Simulation summary

## Mn2Pd6Ag (C2/m), (001) surface, 7.8 Å film
PBEsol results
remark: not the ground state
vacuum work function: 4.87 eV

## Al1 Mn2 O6, (101̄0)-oriented film, thickness ≈ 8 Å, indices referred to the ordered cell
HSE06 results
magnetization M: 0.56 μB/atom

## tetragonal ordered Hf₀.₅Zr₀.₅In₀.₅Al₀.₅ (P4mm, No. 99), Ge substituting for Al, on 1 of 8 sublattice sites
r²SCAN+rVV10 results
ΔE_sub: -0.26 eV

## orthorhombic As11 Ga6 In6 P1 (Amm2, No. 38)
PBEsol results
formation energy per atom: -0.17 eV per atom

## monoclinic Cl6 Ir1 Mn1 (C2, No. 5), 2D sheet, 1 monolayer
r²SCAN+rVV10 results
max. atomic spin moment ms: 4.007 μ_B

## monoclinic Ba3 Mo1 O6 (C2/m, No. 12), Lu substituting for Ba (6-fold site), on 1 of 12 sublattice sites
r²SCAN results
total spin moment per cell: 1 μ_B
max. atomic spin moment ms: 0.293 μ_B

## K2Cd2STe2 (C2/m)
OFR2 results
electron effective mass m*: 0.21 m_0

## trigonal Au3 Cu5 Sn8 (P3̄m1, No. 164), neutral Au on the Sn site (site 4 of 4), vs. pure elements, 48 atoms/cell
PBEsol results
defect formation energy: 0.42 eV

## SrHfP2O8 (C2/m)
HSE06 results
unit-cell parameter a: 8.402 Å
lattice parameter b: 5.315 Å
lattice constant c: 7.566 Å

## tetragonal Au2 Rh1 Sc1 (I4/mmm, No. 139), Zr substituting for Sc, on 1 of 9 sublattice sites
MACE-MPA-0 (machine-learned potential) results
ΔE_sub: 0.07 eV

## cubic Al2 Co1 Cu1 (Fm3̄m, No. 225), Ni substituting for Cu, on 1 of 8 sublattice sites
rev-vdW-DF2 results
average DOS within approximately ±0.4 eV of the Fermi level: 0.517 states/eV per atom

## rhombohedral Ag4 Al1 Mg3 (R3̄m, No. 166), neutral Ag monovacancy (next to 6 Ag, 1 Al and 7 Mg), supercell of 32 atoms
optPBE-vdW results
average DOS within approximately ±0.4 eV of the Fermi level: 0.283 states/eV per atom